Simulation summary

Task: estimate the hybrid DFT (HSE06) result for triclinic SrVSbO₆ (space group P-1) (ordered P-1 structure with 33% unlike-atom pairs).
Answer: median energy of the optical transitions 8.780 eV

Task: estimate the DFT (LDA) result for tetragonal BiOBr (space group P4/nmm) (-3% biaxial strain in the (001) plane).
Answer: median energy of the optical transitions 5.458 eV and hole mass (harmonic mean over directions) 1.198 m_e

Q: What does DFT (r2SCAN) give for chalcopyrite CdGeP2 (space group I-42d) (+2.4% biaxial strain in the (110) plane, other dimensions held)?
A: The median energy of the optical transitions is 3.824 eV, the energy relative to the unstrained cell is 13.11 meV/atom and the mean in-plane stress, positive in tension is 3.787 GPa.

Task: estimate the r²SCAN+D3(BJ) result for triclinic CH₆N₃O₄Re (space group P-1) (4 GPa).
Answer: median energy of the optical transitions 8.151 eV